Calculated properties

Within CCSD(T)//ωB97X-D3(BJ), dissociative ionization of gas-phase FeS2 by electron impact to give FeS⁺ + S + 2e⁻ (remark: not checked against measurements; a ground state's spin is unsure) is found to have a thermodynamic energy threshold E_thr at 0 K of 10.73 eV.
Within transition-state theory on optB88-vdW//r2SCAN+rVV10, MoCl5 adsorbed on a full inhibitor layer of 1-hexyne (bound by BuCCH → C6H9* + ½ H2; 5.4 per nm²), less one molecule per cell, on clean W(110) (surface cell area 1.48 nm², p = 10 Pa) (remark: not checked against measurements; the adsorbed precursor is ionized, so this holds only at about one per cell; with estimated vibrations) is found to have a log10 θ_eq of the intact molecule at 400 °C, neglecting reactions of -4.1.
The jump of one matrix aluminum atom into an adjacent vacant aluminum site in HfAl [Cmcm] (migration path of 4.27 Å, initial-to-final site vector (0, 0, 1) in crystal coordinates) was studied in DFT (PBEsol) (remark: not checked against measurements; another atom leaves its site on the way), where its migration barrier equals 5.10 eV.
Within optB88-vdW//rev-vdW-DF2, CCHC(C)CHO/Ru(10-11) (remark: the same calculation in rev-vdW-DF2 missed its lab check) is found to have a formation energy taking CH4(g), H2O(g) and H2(g) as reference states of 4.73 eV.